DFT results

monoclinic ZrO2 (P21/c, #14), Si_{Zr}-Cl_{O} complex, charge 0, spin 1/2, on the O site with 3 Zr at a mean 2.09 Å, about C1 symmetry, nucleus: O with 4 Zr at 2.14 to 2.30 Å, 3.83 Å from the atom with the most spin by hybrid DFT (HSE06) (remark: this charge is never the stable one) => isotropic ¹⁷O hyperfine coupling a -0.86 MHz, axial ¹⁷O hyperfine coupling b (A∥ = a + 2b) -3.07 MHz, quadrupole coupling eQVzz/h of ¹⁷O -0.65 MHz, field-gradient asymmetry η 0.29, net spin on the atom (in its Voronoi cell) 0.031 electrons, net p spin on the atom (in its PAW sphere) 0.010 electrons